DFT results

crystal & space group & system & functional & remark & result \\
\hline
interstitial O near the SiO2/Si(111) interface & - & amorphous SiO2 layer, 5.6 Å away from interface 2, bonded to 2 silicon atom(s) when the charge is 0 and 2 when it is -2 & DFT-r2SCAN & one site in one model; one charge is only metastable; the defect moves or rebonds away from this site; the same calculation in HSE06 missed its lab check & transition level above valence band of Si (0/-1) -0.21 eV \\
LaF3(0001) surface & - & ligand transfer F* + AlCl(CH3)2 → Cl* + AlF(CH3)2, which hands Cl to a top La atom (originally bonded to 9 F; already with 1 Cl in place of as many F), lateral cell area of 1.33 nm² & HSE06-D3(BJ)//r2SCAN+rVV10 & r2SCAN+rVV10 missed its lab check on barriers; a higher saddle may lie on the way; a lower path may exist; a more strongly bound state lies off this path; other bonds change too; the ligand ends on another atom; the products lie above the transition state; the saddle covers only part of the step; the saddle may be that of another motion & overall barrier (largest rise from any state to a later one, desorption included) 1.53 eV \\
α-quartz SiO2(10-10) with 7.6 vicinal silanols per nm² & - & etch step (*O)3SiF + HF(g) + HF(g) → (*O)2SiF2 + *OH + HF(g) (HF breaking the Si-O back bond, with a second HF as the proton's relay), periodic slab with a lateral area of 1.31 nm² & RPBE//r2SCAN+rVV10 & not checked against measurements; the reference surface relaxed to a lower form & co-adsorption energy of both molecules before reaction (negative if bound) -0.62 eV; reaction energy (from the separated reactants to the separated products) 0.75 eV; reaction energy (from the separated reactants to the separated products, at the best site found) -0.09 eV; reaction energy (from the separated reactants to the adsorbed products, before desorption) 0.75 eV \\
short-circuited TiN(111)/Hf0.5Zr0.5O2(001)/TiN(111) capacitor with a polar Pca2_1 film and N-terminated electrodes & - & 8-cation-plane film, ordered alloy, TiN (rock salt) strained in-plane to the film, abrupt interfaces, single domain, P referenced to cubic fluorite, top interface short of 1/2 O per outermost cation, P pointing away from the top interface & RPBE on r2SCAN+rVV10 geometries & not checked against measurements; an electrode reconstructed in the reference capacitor; includes any change in the interface's reconstruction & energy change from the stoichiometric interface (relative to O2 at 0 K, uncorrected) 2.71 eV per O removed \\
aqueous cleavage of the Si-B bond of SiH2(OH)-BH3⁻ (a cluster model of boron-doped silicon) by HF with H3O⁺ & - & 3 more waters included explicitly, 1 mol dm⁻³ etchant with its components already associated, proceeds directly with no adduct & ωB97M-V/C-PCM//B3LYP-D4 & this method missed its lab check; the change with temperature is unreliable & log10 of the Eyring rate per bond in s⁻¹ (80 °C, 1 mol/L of preassociated etchant) 3.6 \\
cleavage by HF with H3O⁺ of the Si-O bond in the phosphosilicate-glass model cluster SiF3-OPO(OH)2, in aqueous solution & - & 3 more waters included explicitly, 1 mol dm⁻³ etchant with its components already associated, proceeds associatively & r2SCAN-D4/SMD//B3LYP-D4 & this method missed its lab check & Gibbs energy of the first intermediate relative to the separated reactants (adduct, 25 °C) -33.1 kJ/mol \\
polar orthorhombic (Pca21) HfO2 with Y on 6.25% of the cation sites and Nb on 6.25% of the cation sites & - & in-plane lattice fixed to the polar phase's (001) plane at -2% biaxial strain, most stable orientation of this phase, one Hf28Y2Nb2O64 special quasirandom structure & DFT-PBEsol & not checked against measurements & energy relative to the polar Pca21 film -22.3 meV per formula unit \\
bare Mo(110) surface & - & band of the rock of CH3 bonded to Mo and Si (the 2nd highest in wavenumber of 3 such; 2 modes per cell) at the reacting site before the step Cl* + SiMe3* → SiMe3Cl (earlier: SiMe3Cl dissociates at its bond to Cl), lateral cell size 1.1 nm² & r2SCAN+rVV10 & - & share of the named motion in the band 76 % \\
clean MgO(100) slab & - & Hf atom (bonded to 4 N, and to O of the surface) of intact adsorbed Hf(NEtMe)4, surface coverage 0.71 nm⁻² & r2SCAN on r2SCAN+rVV10 geometries & - & Bader charge of Hf (ground state) 2.40 e; Bader charge of Hf (with the core hole, counting its charge) 2.38 e; adsorbate's gain of Bader electrons with the core hole (which overstates the charge transfer) 0.21 \\
HfO2 & Pca21 & Sr on Hf's site next to interstitial H, in its lowest form at each charge & DFT-HSE06 & not checked against measurements & relaxation volume (charge -3, Fermi level at the valence band top) 17.3 Å³; relaxation volume (charge -3, Fermi level at the conduction band bottom) 13.0 Å³; slope of the formation energy with tensile biaxial strain in the (001) plane (charge -3, Fermi level at the valence band top) -224 meV/%; slope of the formation energy with tensile strain under uniaxial stress along [100] (charge -3, Fermi level at the valence band top) -21 meV/% \\
the gas-phase reaction [IrCl(CO)2]2 → 2 IrCl(CO)2 & - & - & a collision-limit estimate on r2SCAN-D4//PBE0-D3(BJ) & not checked against measurements & log10 of an upper bound on the high-pressure rate constant in s⁻¹ (200 °C) -4.4; log10 of an upper bound on the high-pressure rate constant in s⁻¹ (300 °C) -0.2; log10 of an upper bound on the high-pressure rate constant in s⁻¹ (400 °C) 2.7 \\
first transition state in the aqueous cleavage of the Si-H bond of SiF3-H by acid hydrolysis with H3O⁺ & - & 3 further explicit waters, etchant at 1 mol/L, associative path; at this point: 2 Si-O bonds form and H transfer & B3LYP-D4/C-PCM & - & Si-H distance (bond to the leaving group) 1.469 Å; magnitude of the imaginary frequency 100 cm-1 \\